Simulation summary

Crystal; Case; Method; WBI_min(As–O_oxo); Highest WBI among the As–oxo bonds; As–hydroxido Wiberg BO
[AsO2(OH)]2− in water; trigonal pyramidal, S = 0; ωB97M-V/SMD//B3LYP-D4 with no outer waters; 1.00; 1.01; 0.56